Crystal	System	Theory	Minimum Ga-Al distance from the solute [angstrom]	Bader charge of the Ga solute [e]	Volume of the Voronoi polyhedron around the Ga solute [Å^3]
Ga at the Σ5 (310)[001] symmetric tilt grain boundary in fcc Al	most stable site, one solute atom per 1.01 nm²	r²SCAN	2.54	-1.19	17.2